{"formula": "Ta", "sg": "Im-3m, cubic", "case": "diffusion of interstitial N, path: the lowest for long-range travel", "xc": "GGA-PBEsol", "remark": "this method missed its lab check", "migration volume (positive if pressure raises the barrier) [Å³]": 2.4, "slope of the migration barrier with tensile biaxial strain in the (110) plane (minimum over orientations) [meV/%]": -45, "slope of the migration barrier with tensile biaxial strain in the (110) plane (maximum over orientations) [meV/%]": 2, "slope of the migration barrier with tensile strain under uniaxial stress along [100] (minimum over orientations) [meV/%]": -29, "slope of the migration barrier with tensile strain under uniaxial stress along [100] (maximum over orientations) [meV/%]": 34}
{"formula": "H3O⁺-assisted hydrolysis of Si(NH2)3–N(CH3)2 (a cluster mimicking SiCN) at the Si–N bond in water", "case": "3 added explicit waters, c(etchant) = 1 mol/L, along the associative path", "xc": "r²SCAN-D4/SMD//B3LYP-D4", "remark": "this method missed its lab check", "Gibbs energy of the product complex relative to the separated reactants (25 °C) [kJ/mol]": -159.0}
{"formula": "substitutional Zn on the Al site at the 180° domain wall lying in the (11-20) plane of wurtzite AlN", "case": "armchair inversion domain boundary, supercell charge -1, wall cross-section 107 Å² per defect, wall advancing without bending", "xc": "r²SCAN on r²SCAN+rVV10 geometries", "remark": "not checked against measurements", "barrier for the same area of wall without the defect [eV]": 2.048}
{"formula": "Ga2O3 in the amorphous phase", "case": "Ga atom (bonded to 4 O; 3.69 Å from the defect) at an O vacancy holding one H (charge -1; as H on metal; the missing O was bonded to 3 Ga; nearest metals Ga at 1.1 Å, Ga at 1.6 Å, Ga at 2.5 Å, Ga at 3.1 Å and Ga at 3.4 Å)", "xc": "r²SCAN", "remark": "not checked against measurements; a learned potential made the glass; metals trap two of the electrons, and in HSE06 such forms are almost never as stable as charge +1; without the cell's charged background, about 0.2 eV higher per unit of positive charge; with the core hole its sign may differ", "initial-state Ga 1s binding-energy shift (relative to its element's mean in the defect-free film) [eV]": 0.21, "initial-state Ga 1s binding-energy shift (relative to the same atom without the defect) [eV]": 0.02}
{"formula": "amorphous In-Ga-Zn oxide (In:Ga:Zn = 4:2:3)", "case": "O atom (bonded to 2 In and 2 Zn at 1.91 to 2.26 Å), defect-free, quenched sample 5", "xc": "r²SCAN", "remark": "such values missed their lab check; a learned potential made the glass", "quadrupole coupling C_Q of ¹⁷O [MHz]": 1.93, "field-gradient asymmetry η": 0.74}
{"formula": "hydroxylated m-ZrO2(-111) with 4.5 bridging OH/nm²", "case": "tetrakis(dimethylamido)hafnium adsorbed on a full inhibitor layer of (dimethylamino)trimethylsilane (bound by SiMe3(NMe2) + H* → SiC3H9* + C2H7N; 3.0 per nm²), simulation cell cross-section 1.33 nm²", "xc": "transition-state theory on HSE06-D3(BJ)//r²SCAN+rVV10", "remark": "not checked against measurements; with estimated vibrations", "log10 of the rate constant of molecular desorption in s⁻¹ (150 °C)": 11.1, "log10 of the rate constant of molecular desorption in s⁻¹ (250 °C)": 12.6}
{"formula": "Ru(acac)3 adsorbed on Ru(0001) precovered with 3.8 NH per nm²", "case": "1.59 nm² cell, acac: acetylacetonate", "xc": "RPBE//rev-vdW-DF2", "remark": "the same calculation in rev-vdW-DF2 missed its lab check on clean surfaces", "adsorption energy (negative if bound) [eV]": 2.20, "change in adsorption energy from the clean surface (positive if weaker) [eV]": 1.15}
{"formula": "amorphous SiO2 with 4.1 OH per nm²", "case": "reaction C3H9OSi* + H* → C3H10OSi at a full inhibitor layer of (diethylamino)trimethylsilane (bound by SiMe3(NEt2) + H* → SiC3H9* + C4H11N; 2.8 per nm²), 1.45 nm² cell", "xc": "r²SCAN+rVV10", "remark": "one patch of a glass that a learned potential made; the slab has a lower form", "length of the new O-Si bond in the product [Å]": 1.64}
{"formula": "gaseous Rh(EtCp)(C2H4)2", "case": "name: (ethylcyclopentadienyl)bis(ethylene)rhodium", "xc": "PBE0-D3(BJ)//ωB97X-D3(BJ)", "remark": "not checked against measurements; the ion is at best metastable", "adiabatic electron affinity [eV]": -0.14, "anion vertical detachment energy [eV]": 0.52}
{"formula": "product complex of the gas-phase ligand exchange Ir(EtCp)(chd) + Al(CH3)3 → Ir(CH3)(chd) + Al(EtCp)(CH3)2", "case": "singlet; chd: 1,3-cyclohexadiene", "xc": "r²SCAN-D4//ωB97X-D3(BJ)", "remark": "not checked against measurements", "enthalpy at 298 K relative to the separated reactants [kJ/mol]": 3.4}
{"formula": "adsorbate-free W(110)", "case": "surface W atom (bonded to H and 10 W; level with the adsorbate-free surface's top heavy atom; one of 2 alike) beside reacted Mo(NMe2)4 (split into C8H22MoN4 (on W) and 2 × H (on W)), adsorbed at an areal density of 0.88/nm²", "xc": "RPBE ΔSCF on r²SCAN+rVV10 geometries", "remark": "its lab check passed, but had no case like this; other products may be lower", "core-level W 4f7/2 binding energy (from the Fermi level, calibrated to one measured line) [eV]": 31.14, "core-level W 4f7/2 binding-energy shift (relative to the substrate's own line) [eV]": -0.25}
{"formula": "bare amorphous InGaZnO4", "case": "Cl atom (bonded to Cl, and to Zn of the surface) of intact adsorbed Cl2, coverage 0.86 per nm²", "xc": "r²SCAN on r²SCAN+rVV10 geometries", "remark": "one small patch, and a learned potential made the glass; partly dissociated, with a bond stretched by over 18%; at best metastable, as a reacted form is lower", "Bader charge of Cl (ground state) [e]": -0.39, "Bader charge of Cl (with the core hole, counting its charge) [e]": 0.12, "adsorbate's gain of Bader electrons with the core hole (which overstates the charge transfer)": 0.41}
{"formula": "rock salt-type AlN:B (4.17% of cations)", "case": "fully relaxed, single Al46B2N48 SQS", "xc": "r²SCAN+rVV10", "remark": "not checked against measurements", "lattice constant a [Å]": 4.038}
{"formula": "clean molybdenum (110) surface", "case": "inhibitor layer of butyl(dimethylamino)dimethylsilane (bound by SiMe2(nBu)(NMe2) → SiC8H20N* + ½ H2), simulation cell cross-section 1.54 nm²", "xc": "r²SCAN+rVV10", "remark": "this method missed its lab check on layers' densities and losses", "reaction energy per added molecule (from 0 to 0.7 per nm²) [eV]": -1.95, "reaction energy per added molecule (from 0.7 to 1.3 per nm²) [eV]": -1.72, "reaction energy per added molecule (from 1.3 to 2 per nm²) [eV]": -0.84}
{"formula": "dissociative attachment process e + CHF2Cl → Cl⁻ + CHF2 in the gas phase", "xc": "ωB97M-V//ωB97X-D3(BJ)", "remark": "not checked against measurements", "thermochemical threshold energy at 0 K [eV]": 0.12}
{"formula": "clean TiO2 anatase (101)", "case": "ordered monolayer of the thiol C4H10S (R-SH → RS* + H*, R = butyl, H* on a surface anion), 3.45 molecules/nm², 2 per cell", "xc": "rev-vdW-DF2", "remark": "protons moved, so the layer isn't quite the equation's product", "number of gauche bonds in the tails [per cell]": 0, "mean number of bonds to the surface [per molecule]": 1, "mean bond length from the molecule's S to the surface's Ti [Å]": 2.58}
{"formula": "a free-standing (100) film of 6 cation layers cut from polar orthorhombic (Pca21) Hf0.5Zr0.5O2", "case": "polar axis c, Hf and Zr in alternate planes, with 1 × (O replaced by 2 Cl) on each face per 26 Å² cell", "xc": "r²SCAN+rVV10", "remark": "not checked against measurements", "surface stress along the cell's 5.04 Å edge (positive if tensile) [N/m]": -3.69, "surface stress perpendicular to the cell's 5.04 Å edge (positive if tensile) [N/m]": -1.93, "magnitude of the shear surface stress along the cell's 5.04 Å edge [N/m]": 0.16}
{"formula": "the gas-phase dissociation SnH2(NH2)2⁻ → SnH2(NH2)⁻ + NH2", "xc": "ωB97M-V//ωB97X-D3(BJ)", "remark": "not checked against measurements; the ion is at best metastable", "dissociation energy at 0 K [eV]": 1.11}
{"formula": "the reaction Ta(HBr)(NH)Br2* → Ta(NH)Br2* + HBr* on N-terminated ε-TaN(10-11)", "xc": "rev-vdW-DF2", "remark": "this method puts whole depositions too far uphill", "reaction energy (each species adsorbed separately) [eV]": -0.60}
{"formula": "RhAl", "sg": "Pm-3m, cubic", "case": "free-standing (110) nanofilm (thickness 1.05 nm), 5 atomic planes, ordered array of 8 N adatoms per nm² on the upper surface, at 300 K, current flow in the [1-10] direction", "xc": "r²SCAN", "remark": "not checked against measurements; magnetic here, unlike the bulk, perhaps spuriously; functionals differ widely on its moments; the adsorbed layer is unstable against desorbing as molecules", "ballistic conductance per width [G₀/nm]": 4.89, "ballistic conductance per cross-sectional area [×10¹⁵ S/m²]": 0.360, "ratio to the bulk's ballistic conductance per area": 0.875, "ratio to the bulk's conductivity (at the same constant relaxation time)": 0.669, "share of the ballistic conductance in the majority spin channel [%]": 38, "ratio to the clean film's ballistic conductance (along the same crystal direction)": 0.929}
{"formula": "amorphous In-Ga-Zn oxide (In:Ga:Zn = 3:1:2)", "case": "O atom (neighbours Ga at 1.86 Å (which has 5 O), Zn at 1.96 Å (4 O), In at 2.08 Å (6 O); 2.16 Å from the defect) at an O vacancy (charge +2; the missing O was bonded to 2 In and 1 Ga; nearest metals In at 2.2 Å, In at 2.5 Å, Ga at 3.0 Å, Ga at 3.1 Å and In at 3.3 Å)", "xc": "r²SCAN ΔSCF", "remark": "not checked against measurements; a learned potential made the glass; includes a lasting rearrangement of the glass; without the cell's charged background, about 0.2 eV higher per unit of positive charge", "core-level O 1s binding-energy shift (relative to its element's mean in the defect-free film) [eV]": 0.01}
{"formula": "Al3Ti", "sg": "I4/mmm", "case": "free-standing 1.14 nm thick (112) film, D022 structure, 5 atomic layers", "xc": "RPBE on rescaled r²SCAN geometries", "remark": "functionals differ widely on its moments", "largest atomic magnetic moment [μB]": 0.00}
{"formula": "NH2⁺ formation by elimination of neutral RuF3 from gas-phase RuF3(NH2)⁺", "xc": "ωB97M-V//ωB97X-D3(BJ)", "remark": "not checked against measurements", "dissociation energy at 0 K [eV]": 3.75}
{"formula": "gas-phase addition of SiH4 to MoO2Br2 to form Mo(SiH3O)(OH)Br2", "xc": "PBE0-D3(BJ)//ωB97X-D3(BJ)", "remark": "not checked against measurements", "activation enthalpy at 298 K (from separated reactants, singlet path) [kJ/mol]": 152.7}
{"formula": "amorphous In-Zn-O with In:Zn = 1:1", "case": "In atom (with a share of the trapped electrons; neighbours O at 2.05, 2.19 and 2.21 Å; nearest metal Zn at 2.64 Å; 4.04 Å from the defect) at interstitial H (charge -1; as a hydroxyl; nearest metals Zn at 2.4 Å, Zn at 2.6 Å, Zn at 2.7 Å, Zn at 2.7 Å and Zn at 2.9 Å)", "xc": "HSE06 ΔSCF on r²SCAN geometries", "remark": "not checked against measurements; a learned potential made the glass; it may ionize in a larger cell; metals trap two of the electrons, and in HSE06 such forms are almost never as stable as charge +1; includes a lasting rearrangement of the glass; without the cell's charged background, about 0.2 eV higher per unit of positive charge", "core-level In 3d binding-energy shift (relative to its element's mean in the defect-free film) [eV]": -0.49}
{"formula": "gas-phase dissociation MoCp2(NH2)2⁺ (rearranged) → MoCp2(NH2)⁺ + NH2", "xc": "ωB97M-V//ωB97X-D3(BJ)", "remark": "not checked against measurements", "dissociation energy at 0 K [eV]": 1.24}
{"formula": "H/Si(100)-(2×1) at one H per dimer atom", "case": "Mo(C6H6)2 adsorbed, 1.18 nm² supercell, gas pressure 10 Pa", "xc": "transition-state theory on HSE06-D3(BJ)//r²SCAN+rVV10", "remark": "not checked against measurements; a structure isn't fully relaxed", "log10 of the equilibrium fractional coverage by the intact molecule, ignoring reactions (250 °C)": -6.4}
{"formula": "ligand substitution [Zn(H2O)6]²⁺ + C3H5O3⁻ ⇄ [Zn(C3H5O3)(H2O)5]⁺ + H2O in aqueous medium", "case": "ligand, in any protonation state: L-lactate", "xc": "r²SCAN-D4/SMD//B3LYP-D4 with no outer waters", "remark": "the same calculation in ωB97M-V/SMD missed its lab check; the method's mean absolute error on like measurements is 8.8 log units", "log10 of the binding constant at 25 °C": 5.6}
{"formula": "reactant complex of the gas-phase reaction Ru(tmm)(CO)2 + Si(OH)(CH3)(OSiH3)2 → RuH(OSi(CH3)(OSiH3)2)(tmm)(CO)2", "case": "singlet; second reactant: a molecular model of a silanol beside a methyl; surface modeled: a low-k organosilicate; tmm: trimethylenemethane", "xc": "r²SCAN-D4//ωB97X-D3(BJ)", "remark": "not checked against measurements", "enthalpy at 298 K relative to the separated reactants [kJ/mol]": -126.8}
{"formula": "HfO2 in space group Pca2₁ (No. 29)", "case": "coherent with the (101) plane of the polar phase at +1% biaxial strain, in its own most stable orientation", "xc": "DFT-LDA", "remark": "not checked against measurements", "energy relative to the polar Pca21 film [meV per formula unit]": -0.1}
{"formula": "ZrO2, tetragonal, S.G. P42/nmc, 12.5% of cation sites occupied by Ti", "case": "εxx = εyy = +2% referred to the polar phase's (111) plane, this phase's own lowest-energy orientation, one SQS realization, Zr28Ti4O64", "xc": "GGA-PBEsol", "remark": "not checked against measurements; the tetragonal cell is distorted, and is tetragonal only on average", "shortest edge of the pseudocubic cell [Å]": 5.056, "middle edge of the pseudocubic cell [Å]": 5.075, "longest edge of the pseudocubic cell [Å]": 5.256}
{"formula": "Os", "sg": "P63/mmc", "case": "free-standing 0.63 nm diameter [2-1-10] nanowire, 6 atoms per repeat", "xc": "PBEsol on rescaled r²SCAN geometries", "density of states at the Fermi level [states/(eV atom)]": 1.33}